Computed values

MS1 predicts that substitutional Al on the Mg site (11-fold site) in rhombohedral Mg4Ag2Cu (space group R-3m) (on 1 of 16 sublattice sites) (remark: doubtful: it includes the strain energy of another functional's geometry) has a substitution energy E_sub of -0.02 eV. r²SCAN+SOC gives substitutional Cd on the Zn site in monoclinic BaSr2Zn (space group C2/m) (on 1 of 8 sublattice sites) (remark: doubtful: it includes the strain energy of another functional's geometry) a substitution energy E_sub of -0.33 eV. r²SCAN+rVV10 gives substitutional Ag on the Ni site (9-fold site) in tetragonal Mg3TiNi4 (space group P4/mmm) (on 1 of 16 sublattice sites) a substitution energy E_sub of 0.88 eV. HSE06+D3(BJ) gives substitutional P on the As site in β-As2Te3 (on 1 of 14 sublattice sites) a substitution energy E_sub of 0.46 eV. r²SCAN+SOC gives substitutional Cd on the Pd site in orthorhombic LaPd2Ge (space group Pnma) (on 1 of 16 sublattice sites) (remark: doubtful: it includes the strain energy of another functional's geometry) a substitution energy E_sub of 1.35 eV. PET-MAD-S 1.6 (machine-learned potential) predicts that substitutional Sn on the Si site (next to 3 Pd, 1 Si and 5 Ti) in monoclinic Ti2PdSi2 (space group C2/m) (on 1 of 12 sublattice sites) has a substitution energy E_sub of 1.93 eV. DFT (LDA) gives substitutional Cu on the Cr site in cubic Cr6AlP (space group Pm-3) (on 1 of 24 sublattice sites) (remark: doubtful: it includes the strain energy of another functional's geometry) a substitution energy E_sub of 1.75 eV. vdW-DF-cx gives substitutional Pb on the Ti site in monoclinic SrTiF5 (space group C2/c) (on 1 of 4 sublattice sites) (remark: doubtful: it includes the strain energy of another functional's geometry) a substitution energy E_sub of 2.65 eV.